Q: What does r2SCAN on HSE06 geometries give for a defect pair of the oxygen interstitial and aluminum incorporated on the silicon sublattice in 4H-silicon carbide (space group P6₃mc) (4H polytype, charge 0, spin 1/2, on the quasi-cubic site of Si, about Cs symmetry, nucleus: C with 1 O at 1.37 Å, 2 Si at 1.82 Å and 1 Al at 2.36 Å, with the most spin) (remark: in a test radical the isotropic part was over 25% off the all-electron value)?
A: The ¹³C Fermi contact term a is 129 MHz and the ¹³C anisotropic hyperfine parameter b (A∥ = a + 2b) is 68.7 MHz.